Calculated properties

Formula  Case  Theory  Remark  Standard Gibbs energy change at 25 °C [kJ mol⁻¹]
aqueous conversion of [La(C6H4O2)(OH)(H2O)4] (distorted pentagonal bipyramidal, singlet, ligand bound by 2 phenolic O) to [La(C6H4O2)(OH)(H2O)5] (dodecahedral, singlet, ligand bound by 2 phenolic O)  balanced by liquid water; ligand, in any protonation state: catecholate  LC-ωPBE-D3(BJ)/SMD//B3LYP-D4 with no outer waters  not checked against measurements  14.0
aqueous conversion of [Ce(C5H7O2)(OH)(H2O)6]²⁺ (tricapped trigonal prismatic, singlet, ligand bound by 2 carbonyl O) to [Ce(C5H7O2)(OH)(H2O)4]²⁺ (capped trigonal prismatic, singlet, ligand bound by 2 carbonyl O)  balanced by liquid water; ligand, in any protonation state: acetylacetonate  LC-ωPBE-D3(BJ)/SMD//B3LYP-D4 with no outer waters  not checked against measurements  -18.3
aqueous conversion of [Hf(C6H12NO3)(OH)(H2O)2] (capped octahedral, singlet, ligand bound by 3 alcohol O and 1 amine N) to [Hf(C6H13NO3)(OH)2] (octahedral, singlet, ligand bound by 2 alcohol O, 1 alcohol OH and 1 amine N, protonated at coordinated alcohol O)  balanced by liquid water; ligand, in any protonation state: triethanolamine  ωB97M-V/SMD//B3LYP-D4 with no outer waters  not checked against measurements  1.8
the aqueous conversion of [Co(C3H4N2)3(H2O)3]²⁺ (octahedral, quartet, ligand bound by 3 ring N, protonated at ring N ×3) to [Co(C3H4N2)3(H2O)2]²⁺ (trigonal bipyramidal, quartet, ligand bound by 3 ring N, protonated at ring N ×3)  balanced by liquid water; ligand, in any protonation state: imidazole  PBE0-D3(BJ)/SMD//B3LYP-D4 with no outer waters  not checked against measurements  -2.7
aqueous conversion of [Ce(H2PO4)3(H2O)6] (tricapped trigonal prismatic, doublet, ligand bound by 3 phosphoryl O, protonated at phosphoryl O ×6) to [Ce(H2PO4)3(H2O)4] (pentagonal bipyramidal, doublet, ligand bound by 3 phosphoryl O, protonated at phosphoryl O ×6)  balanced by liquid water; ligand, in any protonation state: phosphate  ωB97M-V/SMD//B3LYP-D4 with no outer waters  not checked against measurements  13.9
aqueous conversion of [Cr(NO3)(OH)(H2O)4]⁺ (octahedral, quartet, ligand bound by 1 O) to [Cr(NO3)(OH)(H2O)3]⁺ (octahedral, quartet, ligand bound by 2 O)  balanced by liquid water; ligand, in any protonation state: nitrate  PBE0-D3(BJ)/SMD//B3LYP-D4 with no outer waters  not checked against measurements; a structure keeps a stray imaginary mode  13.8
aqueous conversion of [Cr(C6H6O7)(H2O)4]⁺ (octahedral, quartet, ligand bound by 1 alcohol O and 1 carboxyl O, protonated at carboxyl O ×2) to [Cr(C6H6O7)(H2O)3]⁺ (octahedral, quartet, ligand bound by 1 alcohol OH and 2 carboxyl O, protonated at carboxyl O and coordinated alcohol O)  balanced by liquid water; ligand, in any protonation state: citrate  r2SCAN-D4/SMD//B3LYP-D4 with no outer waters  not checked against measurements  -10.7
the aqueous conversion of [Cu(NO3)(OH)(H2O)4] (octahedral, doublet, ligand bound by 1 O) to [Cu(NO3)(OH)(H2O)3] (square pyramidal, doublet, ligand bound by 1 O)  balanced by liquid water; ligand, in any protonation state: nitrate  r2SCAN-D4/SMD//B3LYP-D4 with no outer waters  not checked against measurements  -8.5
aqueous conversion of [Ce(C5HF6O2)(H2O)6]²⁺ (square antiprismatic, doublet, ligand bound by 2 carbonyl O) to [Ce(C5HF6O2)(H2O)5]²⁺ (pentagonal bipyramidal, doublet, ligand bound by 2 carbonyl O)  balanced by liquid water; ligand, in any protonation state: hexafluoroacetylacetonate  ωB97M-V/SMD//B3LYP-D4 with no outer waters  not checked against measurements  13.4
aqueous conversion of [Ni(H2O2)(O2)(H2O)4]⁺ (octahedral, quartet, ligand bound by 1 O and 1 OH, protonated at O and coordinated O) to [Ni(H2O2)(O2)(H2O)3]⁺ (octahedral, doublet, ligand bound by 2 O and 1 OH, protonated at O and coordinated O)  balanced by liquid water; ligand, in any protonation state: peroxide  r2SCAN-D4/SMD//B3LYP-D4 with no outer waters  not checked against measurements; a ligand is largely a radical, so the oxidation state is only formal  70.8
aqueous conversion of [TiO(C2H6O2)(H2O)3]²⁺ (distorted octahedral, singlet, ligand bound by 2 alcohol OH, protonated at coordinated alcohol O ×2) to [TiO(C2H6O2)(H2O)4]²⁺ (octahedral, singlet, ligand bound by 1 alcohol OH, protonated at alcohol O and coordinated alcohol O)  balanced by liquid water; ligand, in any protonation state: ethylene glycol  LC-ωPBE-D3(BJ)/SMD//B3LYP-D4 with no outer waters  not checked against measurements  18.0
aqueous conversion of [Y(C6H4O2)(OH)(H2O)5] (dodecahedral, singlet, ligand bound by 2 phenolic O) to [Y(C6H4O2)(OH)(H2O)4] (pentagonal bipyramidal, singlet, ligand bound by 2 phenolic O)  balanced by liquid water; ligand, in any protonation state: catecholate  ωB97M-V/SMD//B3LYP-D4 with 12 explicit outer waters and a learned potential's vibrations  not checked against measurements; unsure by about 10 kJ/mol  6.0
aqueous conversion of [Ce(SO4)(OH)(H2O)7]⁺ (tricapped trigonal prismatic, singlet, ligand bound by 1 sulfuryl O) to [Ce(SO4)(OH)(H2O)5]⁺ (square antiprismatic, singlet, ligand bound by 2 sulfuryl O)  balanced by liquid water; ligand, in any protonation state: sulfate  PBE0-D3(BJ)/SMD//B3LYP-D4 with no outer waters  not checked against measurements  -22.1
the aqueous conversion of [CeF2(OH)(H2O)5]⁺ (dodecahedral, singlet) to [CeF2(OH)(H2O)3]⁺ (octahedral, singlet)  balanced by liquid water  r2SCAN-D4/SMD//B3LYP-D4 with no outer waters  not checked against measurements  1.5
aqueous conversion of [Ce(NO3)(H2O)8]³⁺ (tricapped trigonal prismatic, singlet, ligand bound by 1 O) to [Ce(NO3)(H2O)6]³⁺ (dodecahedral, singlet, ligand bound by 2 O)  balanced by liquid water; ligand, in any protonation state: nitrate  PBE0-D3(BJ)/SMD//B3LYP-D4 with no outer waters  not checked against measurements  -13.8
the aqueous conversion of [WCl2(OH)2(H2O)2] (octahedral, triplet) to [WOCl2(H2O)3] (octahedral, singlet)  balanced by liquid water  ωB97M-V/SMD//B3LYP-D4 with no outer waters  not checked against measurements  21.9